Compound  Symmetry  System  Method  Remark  Surface energy [J/m2]
Mn3Fe  Pmmm  (110) surface  r²SCAN+rVV10  -  2.09
LiAcBi  No. 187  (10-10) facet  r²SCAN+rVV10  -  0.84
ordered AlSb<sub>0.5</sub>As<sub>0.5</sub>  No. 122  (211) facet  r²SCAN+rVV10  -  0.94
ordered Ta<sub>0.75</sub>Nb<sub>0.25</sub>C  No. 65  (201) facet  r2SCAN  -  1.67
IrGeAs  P21/c  (010) surface  r2SCAN  -  1.62
Ti<sub>3</sub>Ta<sub>2</sub>B<sub>6</sub>  No. 65  (010) facet  r2SCAN  -  3.23
Y<sub>5</sub>Ga<sub>2</sub>O<sub>2</sub>  No. 74  (011) facet  r2SCAN  -  1.05
defect chalcopyrite cadmium indium telluride  -  (101) facet  r²SCAN+rVV10  -  0.46
Dy<sub>2</sub>Sc  No. 194  (10-12) facet  r²SCAN+rVV10  -  1.28
Ag2InGaSe4  I-4  (110) surface  r2SCAN  perhaps lowered by a distortion  0.58
NiPdSi<sub>2</sub>  No. 26  (011) facet, without spin polarization  r2SCAN  -  1.63
Ti4V3  R-3m  (01-15) surface  PBEsol  -  2.10